First-principles data

[r²SCAN ΔSCF on r²SCAN+rVV10 geometries] bare Mo(110) surface, C atom (in C4H10AlO; bonded to H, O and 2 C) of reacted AlMe2(OiPr) (split into C4H10AlO (on Mo) and CH3 (on Mo)), coverage 0.89 per nm² (remark: its lab check passed, but had no case like this; other products may be lower): core-level C 1s binding energy (from the Fermi level, calibrated to one measured line) = 286.73 eV
[RPBE ΔSCF on r²SCAN+rVV10 geometries] clean (100)-oriented TiN surface, C atom (bonded to H and 2 N; C-N 1.33 to 1.35 Å) of intact adsorbed 1,2,4-triazole, coverage 0.86 per nm² (remark: its lab check passed, but had no case like this): core-level C 1s binding energy (from the Fermi level, calibrated to one measured line) = 286.37 eV
[RPBE ΔSCF on r²SCAN+rVV10 geometries] (2×2)-O/Ru(0001) (0.25 ML, hcp hollow), C atom (in C6H14NSi; bonded to H, N and 2 C; one of 2 alike) of reacted SiH3(NiPr2) (split into C6H14NSi (on O and Ru) and 3 × H (on Ru)), coverage 0.99 per nm² (remark: its lab check passed, but had no case like this; other products may be lower; the hole is probably overscreened in this small cell): core-level C 1s binding energy (from the Fermi level, calibrated to one measured line) = 285.67 eV
[r²SCAN ΔSCF on r²SCAN+rVV10 geometries] gaseous bis(acetylacetonato)tin (Sn(acac)2), C atom (bonded to 3 H and C; one of 4 alike), isolated molecule: core-level C 1s binding energy (from the vacuum level, calibrated to one measured line) = 290.55 eV, core-level C 1s binding-energy shift (relative to C bonded to 4 H in gaseous CH4) = -0.29 eV, initial-state part of the C 1s shift (relative to C bonded to 4 H in gaseous CH4) = 0.56 eV, final-state (screening) part of the C 1s shift (relative to C bonded to 4 H in gaseous CH4) = -0.85 eV
[r²SCAN ΔSCF on r²SCAN+rVV10 geometries] trimethylsilylated α-cristobalite SiO2(101) (2.4 OSiMe3/nm², 2.4 OH/nm²), C atom (in C2HF3O2; bonded to 2 O and C, and to C of the surface) of reacted CF3COOH (turned into C3H4F3O2 (with CH3 from the slab, on Si)), coverage 0.61 per nm² (remark: its lab check passed, but had no case like this; one of several forms of this termination; other products may be lower): core-level C 1s binding energy (from the vacuum level of the adsorbate-free surface, calibrated to one measured line) = 293.62 eV
[HSE06 ΔSCF on r²SCAN+rVV10 geometries] clean Si(100)-p(2×2) with buckled dimers, C atom (in C6H15O3Si; bonded to H, O and C, and to Si of the surface) of reacted Si(OEt)4 (split into C6H15O3Si (on Si) and C2H5O (on Si)), coverage 0.85 per nm² (remark: its lab check passed, but had no case like this; other products may be lower): core-level C 1s binding energy (from the vacuum level of the adsorbate-free surface, calibrated to one measured line) = 291.27 eV
[r²SCAN ΔSCF on r²SCAN+rVV10 geometries] (100)-oriented Si0.5Ge0.5 with a bare surface (tilted dimers, p(2×2) superstructure), C atom (in C2H6Al; bonded to 3 H and Al, and to Si of the surface) of reacted AlMe3 (split into C2H6Al (on Ge and Si) and CH3 (on Si)), coverage 0.82 per nm² (remark: its lab check passed, but had no case like this; one random arrangement of the alloy; other products may be lower): core-level C 1s binding energy (from the vacuum level of the adsorbate-free surface, calibrated to one measured line) = 289.99 eV
[HSE06 ΔSCF on r²SCAN+rVV10 geometries] clean α-Al2O3(0001), C atom (in C2H5; bonded to 3 H and C) of reacted ZnEt2 (split into C2H5Zn (on O) and C2H5 (on Al)), coverage 0.73 per nm² (remark: its lab check passed, but had no case like this; other products may be lower): core-level C 1s binding energy (from the vacuum level of the adsorbate-free surface, calibrated to one measured line) = 288.95 eV
[PBEsol ΔSCF on r²SCAN+rVV10 geometries] gaseous bis(acetylacetonato)nickel (Ni(acac)2), C atom (bonded to 3 H and C; one of 4 alike), isolated molecule (remark: its lab check passed, but lacked some of these elements): core-level C 1s binding energy (from the vacuum level, calibrated to one measured line) = 290.53 eV, core-level C 1s binding-energy shift (relative to C bonded to 4 H in gaseous CH4) = -0.31 eV
[PBEsol ΔSCF on r²SCAN+rVV10 geometries] (111)-oriented CoSi2 with a bare surface ending in the atomic planes Si, Co, Si, C atom (bonded to 3 H and C) of intact adsorbed EtSH, coverage 0.91 per nm² (remark: its lab check passed, but had no case like this; the hole is probably overscreened in this small cell; a charge-transfer final state, so the main line may lie higher): core-level C 1s binding energy (from the Fermi level, calibrated to one measured line) = 285.37 eV
[RPBE ΔSCF on r²SCAN+rVV10 geometries] bare Cu(111) surface, C atom (bonded to H and 2 N; C-N 1.33 to 1.35 Å) of intact adsorbed 1,2,4-triazole, coverage 1.14 per nm² (remark: its lab check passed, but had no case like this): core-level C 1s binding energy (from the Fermi level, calibrated to one measured line) = 286.00 eV
[RPBE ΔSCF on r²SCAN+rVV10 geometries] gaseous (tert-butylimido)tris(diethylamido)niobium (Nb(NtBu)(NEt2)3), C atom (bonded to 3 H and C; the higher in binding energy of 2 such; one of 6 alike), isolated molecule (remark: its lab check passed, but lacked some of these elements): core-level C 1s binding energy (from the vacuum level, calibrated to one measured line) = 289.89 eV, core-level C 1s binding-energy shift (relative to C bonded to 4 H in gaseous CH4) = -0.95 eV
[r²SCAN ΔSCF on r²SCAN+rVV10 geometries] bare Rh(111) surface, C atom (in C6H5CoO; bonded to H, 2 C and Co; one of 5 alike) of the adsorbed product of the step CoCp(CO)2 → Co(C5H5)(CO)* + CO*, coverage 1.01 per nm² (remark: its lab check passed, but had no case like this; the product may have lower forms; a charge-transfer final state, so the main line may lie higher): core-level C 1s binding energy (from the Fermi level, calibrated to one measured line) = 284.26 eV
[HSE06 ΔSCF on r²SCAN+rVV10 geometries] amorphous HfO2 surface with OH at an areal density of 6.7 nm⁻², C atom (bonded to H and 2 N; C-N 1.33 to 1.34 Å) of intact adsorbed 1,2,4-triazole, coverage 0.84 per nm² (remark: its lab check passed, but had no case like this; one small patch, and a learned potential made the glass; less sure, as electrons probably drifted into a level that the hole pulls down): core-level C 1s binding energy (from the vacuum level of the adsorbate-free surface, calibrated to one measured line) = 291.95 eV
[r²SCAN ΔSCF on r²SCAN+rVV10 geometries] clean C54-TiSi2(001), C atom (bonded to 3 H and C; one of 2 alike) of intact adsorbed iPrOH, coverage 0.64 per nm² (remark: its lab check passed, but had no case like this; the thin slab distorts; the surface is metastable, as it has a lower form; the hole is probably overscreened in this small cell): core-level C 1s binding energy (from the Fermi level, calibrated to one measured line) = 286.21 eV
[r²SCAN ΔSCF on r²SCAN+rVV10 geometries] monoclinic ZrO2(-111) hydroxylated to 4.5 bridged OH groups/nm², C atom (in C11H24HfN3; bonded to H, 2 C and Hf; one of 5 alike) of reacted HfCp(NMe2)3 (turned into C11H24HfN3 (with H from the slab, on O)), coverage 0.75 per nm² (remark: its lab check passed, but had no case like this; other products may be lower): core-level C 1s binding energy (from the vacuum level of the adsorbate-free surface, calibrated to one measured line) = 289.76 eV
[r²SCAN ΔSCF on r²SCAN+rVV10 geometries] clean c-TaN(100) with a distorted structure, C atom (bonded to H and 2 C, and to Ta of the surface; C-C 1.40 to 1.43 Å, C-surface Ta 2.74 Å) of intact adsorbed aniline, coverage 0.65 per nm² (remark: its lab check passed, but had no case like this; the thin slab distorts; the surface is metastable, as it has a lower form; the slab is probably too thin, so it may be 0.4 eV off): core-level C 1s binding energy (from the Fermi level, calibrated to one measured line) = 284.61 eV
[HSE06 ΔSCF on r²SCAN+rVV10 geometries] (0001) face of wurtzite-structure ZnO after hydroxylation, carrying 5.6 OH bridges per nm², C atom (in C2H6Ga; bonded to 3 H and Ga; one of 2 alike) of reacted GaMe3 (split into C2H6Ga (on O) and CH3 (on Zn)), coverage 0.92 per nm² (remark: its lab check passed, but had no case like this; the slab has an unscreened polarization field; the slab's own field lowers the top's lines by roughly 0.2 eV against the substrate's; other products may be lower): core-level C 1s binding energy (from the vacuum level of the adsorbate-free surface, calibrated to one measured line) = 287.28 eV
[RPBE ΔSCF on r²SCAN+rVV10 geometries] bare RuAl(110), C atom (bonded to 3 H and C; one of 3 alike) of intact adsorbed AlEt3, coverage 1.00 per nm² (remark: its lab check passed, but had no case like this): core-level C 1s binding energy (from the Fermi level, calibrated to one measured line) = 284.13 eV
[RPBE ΔSCF on r²SCAN+rVV10 geometries] bare Ir(111) surface, C atom (in C8H13Pt; bonded to H, 2 C and Pt; one of 2 alike) of the adsorbed product of the step Pt(MeCp)Me3 → Pt(MeCp)Me2* + Me*, coverage 0.98 per nm² (remark: its lab check passed, but had no case like this; the product may have lower forms): core-level C 1s binding energy (from the Fermi level, calibrated to one measured line) = 284.07 eV
[HSE06 ΔSCF on r²SCAN+rVV10 geometries] gaseous dicarbonyl(cyclopentadienyl)cobalt (CoCp(CO)2), C atom (bonded to H, 2 C and Co; one of 5 alike), isolated molecule: core-level C 1s binding energy (from the vacuum level, calibrated to one measured line) = 290.86 eV, core-level C 1s binding-energy shift (relative to C bonded to 4 H in gaseous CH4) = 0.02 eV
[RPBE ΔSCF on r²SCAN+rVV10 geometries] bare W(110) surface, C atom (in CH3; bonded to 3 H, and to 3 W of the surface) of the adsorbed product of the step AlMe3 → AlMe2* + Me*, coverage 0.88 per nm² (remark: its lab check passed, but had no case like this; the product may have lower forms): core-level C 1s binding energy (from the Fermi level, calibrated to one measured line) = 284.58 eV
[PBEsol ΔSCF on r²SCAN+rVV10 geometries] gaseous trimethoxy(propyl)silane (Si(nPr)(OMe)3), C atom (bonded to 3 H and O; one of 3 alike), isolated molecule: core-level C 1s binding energy (from the vacuum level, calibrated to one measured line) = 292.05 eV, core-level C 1s binding-energy shift (relative to C bonded to 4 H in gaseous CH4) = 1.21 eV